First-principles data

Crystal; Symmetry; Case; Theory; Remark; Result
TiRuSi; Pnma, No. 62; -; r²SCAN; -; "lattice parameter a 6.121 Å; cell parameter along the b axis 3.976 Å; cell length c 7.111 Å"
ζ-niobium pentoxide; -; gadolinium-on-niobium substitution, 1-in-8 replacement; HSE; -; "calculated energy of the lowest unoccupied state relative to the highest occupied state 0.404 eV; total magnetic moment per cell 5 μB; largest local magnetic moment (spin contribution) 6.798 μB"
Ru2Co; P-6m2, No. 187; (11-20) facet, 7.9 Å thick film; HSEsol; doubtful: it includes the strain energy of another functional's geometry; E_surf 2.80 J m-2
MgZn3Se4; I-42m, No. 121; silver-on-zinc substitution (site 1 of 2), 1-in-12 replacement; r²SCAN; doubtful: the k-mesh, or the interpolation on it, may be too coarse; "total magnetic moment per cell 0.333 μB; largest local magnetic moment (spin contribution) 0.056 μB"
IrRh2Ni2Al5; R3m, No. 160; silicon-on-aluminum substitution (next to 1 Ir, 1 Ni and 6 Rh), doped with 20% silicon; DFT-LDA; -; N(E) within ~0.4 eV of EF 0.343 states/eV per atom
La2Sc2In2O; I4/mmm, No. 139; neutral indium vacancy, 35-atom supercell; DFT-LDA; -; N(E) within ~0.4 eV of EF 0.810 states/eV per atom
Hf2FeIr2CuGa2; P-4m2, No. 115; neutral gallium antisite on the copper site, 32-atom supercell; GGA-PBEsol; -; "N(E) within ~0.4 eV of EF 0.473 states/eV per atom; spin polarization P close to the Fermi level 27.68 %; total magnetic moment per cell 2.487 μB; largest local magnetic moment (spin contribution) 0.776 μB"
MgCd4Te5; R3m, No. 160; sulfur-on-tellurium substitution (site 5 of 5), 1-in-20 replacement; r2SCAN+D3(BJ); doubtful: it includes the strain energy of another functional's geometry; ΔE_sub -0.58 eV
Hf4VS9Te; P3m1, No. 156; neutral sulfur vacancy (site 2 of 9), 45-atom supercell; HSE06+D3(BJ); -; "N(E) within ~0.4 eV of EF 0.167 states/eV per atom; spin polarization P close to the Fermi level 35.39 %; total magnetic moment per cell 6.309 μB; largest local magnetic moment (spin contribution) 1.747 μB"
Au2AgZn4; R-3m, No. 166; (10-11) facet, 11.1 Å thick film; HSE; doubtful: it includes the strain energy of another functional's geometry; E_surf 1.02 J m-2
MnP-type palladium monosilicide; Pnma, No. 62; germanium-on-palladium substitution, 1-in-16 replacement; GGA-PBEsol; -; N(E) within ~0.4 eV of EF 0.325 states/eV per atom
MnGa12; Im-3, No. 204; -; GGA-PBEsol; -; "N(E) within ~0.4 eV of EF 0.354 states/eV per atom; spin polarization P close to the Fermi level 0.94 %; Voigt–Reuss–Hill shear modulus 48.22 GPa; isotropic Young's modulus in the Voigt–Reuss–Hill (VRH) scheme 119.5 GPa; C11 138.5 GPa; C12 44.99 GPa"
Ni6In2N; Fm-3m, No. 225; (111) facet, 8.7 Å thick film; r2SCAN+rVV10; -; E_surf 1.60 J m-2
TiPtSTe3; P3m1; neutral S vacancy, 24-atom cell; HSE06+D3(BJ); -; "N(E) within ~0.4 eV of EF 0.253 states/eV per atom; spin polarization P close to the Fermi level 33.32 %; total magnetic moment per cell 2.63 μB; largest local magnetic moment (spin contribution) 0.840 μB"
Ir5Rh4; Immm, No. 71; (001) facet, 11.4 Å thick film; r²SCAN; -; "average nearest-neighbor distance 2.652 Å; slab thickness d between the centres of the outermost atoms 9.406 Å; shortest interatomic distance d_min 2.626 Å"
MgHgI2; R-3m, No. 166; (11-20) facet, 10.2 Å thick film; HSE; -; calculated band gap 3.38 eV